According to r²SCAN+rVV10, bare anatase TiO₂(001) after bromine-for-oxygen substitution (7.0 O nm⁻² replaced, Br:O exchange ratio 2:1) (1.28 nm² cell) (remark: a rebuilt layer, which a real surface needn't reach; the starting surface has a lower form) has a number of broken back bonds in the cell of 2. According to r2SCAN, interstitial Cu at the Se core of the 30° Shockley partial in ZnSe (F-43m) (Burgers vector 1/6⟨112⟩, line along ⟨110⟩, glide plane (111), lowest core structure found, one defect per 16.0 Å of line) (remark: this method missed its lab check in Si; includes the potential of a charged line, which depends on the cell) has a binding energy to the dislocation (positive if they attract, Fermi level 0.59 eV above the valence band) of 1.57 eV and a binding energy to the dislocation (positive if they attract, Fermi level 1.77 eV above the valence band) of 1.57 eV. According to RPBE//r²SCAN+rVV10, a neutral As atom on Si's site in clean Si(001)-2×1, strained by +1.5% in its plane (2.44 nm² cell) (remark: r2SCAN+rVV10 missed its lab check; a carrier lies partly on the slab's underside; the reference's carrier lies at the surface, so it depends on that one's depth) has a segregation energy from the ninth atomic layer to the sixth atomic layer (negative if favourable) of -0.1 eV. According to RPBE on rescaled rev-vdW-DF2 geometries, Pd in place of one Al atom in the top plane of the Al(111) surface (remark: the same calculation in rev-vdW-DF2 missed its lab check on pure metals) has a substitution energy (Pd taken from solid Pd, Al returned to solid Al) of -1.49 eV and a segregation energy (from the like site 4.7 Å deep, negative if this site is favored) of -0.04 eV. At the ωB97M-V/SMD//B3LYP-D4 level, the aqueous cleavage of the Ga-As bond of Ga(OH)2(H2O)-AsH2 (a cluster model of GaAs) by HF (4 further explicit waters, etchant at 1 mol/L, a path on which the metal first binds the new group) (remark: this method missed its lab check; in ωB97M-V/SMD it lies below a neighboring minimum, so is no barrier from that side; includes the metal's uptake of water; the metal may hold too few waters) shows a Gibbs energy of the third transition state relative to the separated reactants (Ga-As breaks, 25 °C) of -2.3 kJ/mol. According to LAK with a full core hole on r²SCAN geometries, an O atom (neighbours Zn at 1.97 Å (which has 4 O), Zn at 2.00 Å (4 O), Zn at 2.03 Å (4 O), Zn at 2.15 Å (4 O); 2.53 Å from the defect) at an O vacancy (charge +2; the missing O was bonded to 4 Zn; nearest metals Zn at 2.2 Å, Zn at 2.4 Å, Zn at 2.5 Å, Zn at 2.8 Å and Zn at 3.5 Å) in amorphous In-Zn oxide (In:Zn = 1:3) (1 eV broadening, energy scale calibrated to ZnO's measured peak) (remark: such values missed their lab check; a learned potential made the glass) has an onset of the O K-edge absorption (where the cross-section reaches 0.25 Mb) of 531.39 eV, a centroid of the O K-edge absorption (over 528 to 548 eV) of 538.29 eV, a peak energy of the O K-edge absorption (1st of 4 peaks) of 532.4 eV, a peak energy of the O K-edge absorption (2nd of 4 peaks) of 534.8 eV, a peak energy of the O K-edge absorption (3rd of 4 peaks) of 538.5 eV and a peak energy of the O K-edge absorption (4th of 4 peaks) of 543.2 eV. According to DD-r²SCAN, the Y(Ge)–Y(Ge) center in alpha-quartz germanium(IV) oxide (P3₁21, #152) (in its lowest form at each charge) (remark: depends on the cell's size; not checked against measurements) has a relaxation volume (charge 0) of 20.5 Å³, a slope of the formation energy with tensile biaxial strain in the (001) plane (charge 0) of -70 meV/%, a slope of the formation energy with tensile strain under uniaxial stress along [100] (charge 0, minimum over orientations) of -74 meV/% and a slope of the formation energy with tensile strain under uniaxial stress along [100] (charge 0, maximum over orientations) of 34 meV/%. At the HSE06 on r²SCAN+rVV10 geometries level, monoclinic (P21/c) Hf0.5Zr0.5O2 with La on 12.5% of the cation sites and W on 6.25% of the cation sites (stress-free, one quasi-random Hf13Zr13La4W2O64 cell) (remark: not checked against measurements; the monoclinic phase is strongly distorted) shows an energy relative to the polar Pca21 phase of -56.6 meV per formula unit. At the PBEsol ΔSCF on r²SCAN+rVV10 geometries level, a Br atom (bonded to Ti, and to Ir of the surface; one of 3 alike) of intact adsorbed TiBr4 on Ir(111) (clean surface) (coverage 0.98 per nm²) (remark: its lab check passed, but had no case like this) shows a core-level Br 3d5/2 binding energy (from the Fermi level, calibrated to one measured line) of 68.67 eV. At the transition-state theory with Eckart tunneling on ωB97M-V//ωB97X-D3(BJ) level, the gas-phase proton-transfer reaction Ga(C₂H₅)₂(OH) + H₂O → Ga(C₂H₅)(OH)₂ + C₂H₆ (remark: this method missed its lab check on rates) shows a log10 of the rate constant in cm³ molecule⁻¹ s⁻¹ (100 °C, high-pressure limit) of -21.0, a log10 of the rate constant in cm³ molecule⁻¹ s⁻¹ (200 °C, high-pressure limit) of -19.5, a log10 of the rate constant in cm³ molecule⁻¹ s⁻¹ (300 °C, high-pressure limit) of -18.5 and a log10 of the rate constant in cm³ molecule⁻¹ s⁻¹ (400 °C, high-pressure limit) of -17.7. According to r2SCAN, a Si vacancy with added H near the interface of pseudomorphic Si0.75Ge0.25 on Si(001) (3.4 Å into the Si0.75Ge0.25 from interface 1) (remark: one site in one model; not checked against measurements) has a binding energy (positive if bound) relative to interstitial H 8.3 Å into the Si0.75Ge0.25 (Fermi level at mid-gap of Si0.75Ge0.25) of 1.98 eV and a binding energy (positive if bound) relative to interstitial H 8.3 Å into the Si0.75Ge0.25 (Fermi level at the CBM of Si0.75Ge0.25) of 1.41 eV. According to PBEsol ΔSCF on r²SCAN geometries, an Al atom (bonded to 1 N at 1.84 Å and 7 Ti at 2.79 to 3.17 Å; bonded to the added N; in the electrode's outer plane) at N on O's site (1.6 Å into the amorphous HfO2 from the electrode's outer plane) in a stack of amorphous HfO₂ film with Ti₃AlC(001) top and bottom electrodes (remark: atoms' shifts narrowly missed their lab check; one small model of the interface; the stack's own moments are left out; the frozen core made Al's shifts 12% off in test molecules) has a core-level Al 2p binding-energy shift (relative to the mean line inside the electrode without the defect) of 0.28 eV, an initial-state part of the Al 2p shift (relative to the mean line inside the electrode without the defect) of 0.18 eV and a final-state (screening) part of the Al 2p shift (relative to the mean line inside the electrode without the defect) of 0.10 eV. At the r2SCAN level, a Ga atom (bonded to 4 O; 3.61 Å from the defect) at an O vacancy (charge 0; the missing O was bonded to 1 In and 2 Ga; nearest metals Ga at 1.5 Å, Ga at 1.8 Å, In at 2.9 Å, In at 2.9 Å and Zn at 3.2 Å) in amorphous indium gallium zinc oxide with an atomic ratio of In:Ga:Zn = 1:2:1 (remark: not checked against measurements; a learned potential made the glass; with the core hole its sign may differ) shows an initial-state Ga 1s binding-energy shift (relative to its element's mean in the defect-free film) of -0.10 eV and an initial-state Ga 1s binding-energy shift (relative to the same atom without the defect) of 0.11 eV. According to PBEsol ΔSCF on r²SCAN geometries, a Si atom (bonded to 3 O at 1.62 to 1.68 Å and 1 Si at 2.46 Å; 1.4 Å from the defect's centre; 3.5 Å into the amorphous SiO2 from the electrode's outer plane) at an O vacancy (3.9 Å into the amorphous SiO2 from the electrode's outer plane) in a stack of amorphous SiO2 between TiN(001) electrodes with 1.7 more O per nm² (remark: atoms' shifts narrowly missed their lab check; one small model of the interface; the frozen core made Si's shifts 12% too large in test molecules) has a core-level Si 2p binding-energy shift (relative to the same atom without the defect) of -0.65 eV, an initial-state part of the Si 2p shift (relative to the same atom without the defect) of -0.11 eV and a final-state (screening) part of the Si 2p shift (relative to the same atom without the defect) of -0.54 eV. According to r2SCAN, a Ga atom (bonded to 4 O; 3.50 Å from the defect) at an O vacancy (charge +2; the missing O was bonded to 3 Ga; nearest metals Ga at 1.8 Å, Ga at 1.9 Å, Ga at 3.3 Å, Ga at 3.5 Å and Ga at 3.6 Å) in amorphous indium gallium oxide with an atomic In:Ga ratio of 1:5 (remark: such values missed their lab check; a learned potential made the glass; includes a lasting rearrangement of the glass) has a quadrupole coupling C_Q of ⁷¹Ga of 26.3 MHz and a field-gradient asymmetry η of 0.40. According to HSE06, interstitial W in Al8SbAs7 (F-43m) (an ordered alloy) (remark: a lower state may be missing; this method missed its lab check on levels) has an emission width at 300 K (hole capture at charge 0) of 0.22 eV.